First-principles data

1. Be2SiO4 in R-3: r2SCAN+D4 static ε_r 5.9; vs expt.: static permittivity 6.22
2. orthorhombic yttrium orthoaluminate (YAlO3) in Pnma: r2SCAN+rVV10 static ε_r 16.4; vs expt.: static permittivity 16 (298 K)